Computed values

crystal; space group; theory; B_0 [GPa]
Ca2YCu; P4mm; r²SCAN; 31
C2H6MnO6S; Fddd, no. 70; r2SCAN+U+rVV10; 39
Na(H3PO4)(H2PO4); P21/c; r²SCAN; 30
lanthanum gallium selenide (La5GaSe8); I-4, no. 82; r2SCAN+rVV10; 63
CrFeGe2; P21; r²SCAN; 148
Sr3Rh4Al12; P63/mmc; r²SCAN; 107
POCl2F; P2_1/c, no. 14; r2SCAN+rVV10; 10
TiRh2 intermetallic; Pnma, no. 62; r²SCAN; 231
Mg7NiSi4O16; P-1, no. 2; r2SCAN+U; 135
cadmium aluminum molybdenum oxide (Cd4Al6MoO16); I-43m, no. 217; r²SCAN; 93
tantalum molybdenum oxide (TaMoO4); Cmmm, no. 65; r2SCAN+U; 228
C6H10N4O4; P-1, no. 2; r2SCAN+rVV10; 18
CaSnVF6; P-31c; r2SCAN+U; 61
WAlB MAB phase; -; r²SCAN; 245
scandium iron phosphide (Sc3Fe4P4); Immm, no. 71; r²SCAN; 109
strontium magnesium gallium germanide (SrMgGaGe2); I-4m2, no. 119; r²SCAN; 53
cesium gallium selenide (Cs4Ga2Se5); P-1, no. 2; r2SCAN+rVV10; 16
Hf2Co2Cu intermetallic; Immm, no. 71; r²SCAN; 162
CaNiRhGa2; I-4m2; r²SCAN; 94
TiPd3Cu intermetallic; Cmcm, no. 63; r²SCAN; 181
mu-Nb6Co7; -; r²SCAN; 200
gadolinium cobalt hydride (GdCoH6); R-3m, no. 166; r²SCAN; 84
WMnCo intermetallic; Imma, no. 74; r²SCAN; 244
Ba2Ca3Rh2 intermetallic; C2/m, no. 12; r²SCAN; 23